compound; system; method; net spin on the atom (in its Voronoi cell) [electrons]
silicon-I; substitutional Mn (MnSi), charge -2, spin 5/2, about Td symmetry, nucleus: Si with 4 Si at 2.34 to 2.36 Å, 5.96 Å from the atom with the most spin, mean of 12 alike; PBEsol on HSE06 geometries; 0.012